DFT results

HSE06 on r2SCAN geometries gives an O atom (bonded to 2 In and 2 Zn; 3.70 Å from the defect) at an O vacancy (charge +2; the missing O was bonded to 1 Ga and 2 Zn; nearest metals Zn at 2.3 Å, Ga at 2.3 Å, Ga at 3.0 Å, Zn at 3.2 Å and Ga at 3.8 Å) in low-density a-InGaZnO4 (ρ = 5.53 g/cm³) (remark: such values missed their lab check; a learned potential made the glass; includes a lasting rearrangement of the glass) a quadrupole coupling C_Q of ¹⁷O of -2.92 MHz.